Calculated properties

We ran rSCAN on In6AlGaSe8 [Amm2] (on the lattice of In6AlGaTe8) and found that its orientationally averaged effective hole mass (harmonic average) is 0.713 m_0.
We ran LDA on In3Ga2P5 [R3m] (-1.5% biaxial strain in the (0001) plane) and found that its orientationally averaged effective hole mass (harmonic average) is 0.153 m_0, its total energy per atom referenced to zero strain is 5.203 meV per atom and its average in-plane stress (σ_xx + σ_yy)/2 (tensile > 0) is -2.488 GPa.